[DD-PBE0 on HSE06 geometries] zinc-blende GaAs (space group F-43m), As on Ga's site next to interstitial H, charge 0, spin 1/2, about C3v symmetry, nucleus: As with 1 H at 1.56 Å and 3 As at 2.52 Å, part of the defect, 2.52 Å from the atom with the most spin (remark: this charge is never the stable one): ⁷⁵As nuclear quadrupole coupling constant = -69.2 MHz, integrated spin magnetization in the atom's Voronoi volume = 0.094 electrons